First-principles data

BaAgI3 [C2/m], (001) surface, 20.3 Å film
functional: r2SCAN
surface energy: 0.18 J/m2

FeCo (110) surface [Pm-3m], 7.9 Å thick film
functional: LDA
surface energy: 2.83 J/m2

V4Mo4Cr [I4/mmm], (110) surface, 12.8 Å film
functional: MACE-MPA-0 (machine-learned potential)
surface energy: 2.81 J/m2

Pd3Ta2 (110) surface [I4/mmm], 7.9 Å thick film
functional: HSEsol
remark: doubtful: it includes the strain energy of another functional's geometry
surface energy: 2.48 J/m2

Ga2MoNb2 (100) surface [P4/mbm], 13.5 Å thick film
functional: HSE06
remark: doubtful: it includes the strain energy of another functional's geometry
surface energy: 2.66 J/m2

Rh3Ir7 (010) surface [C2/m], 5.7 Å thick film
functional: PET-OMat-S (machine-learned potential)
surface energy: 2.78 J/m2

Cu2AgPt (100) surface [I4/mmm], 8.0 Å thick film
functional: EAM (force field)
surface energy: 1.67 J/m2

Cu2V (110) surface [I4/mmm], 8.8 Å thick film
functional: PBEsol
surface energy: 2.22 J/m2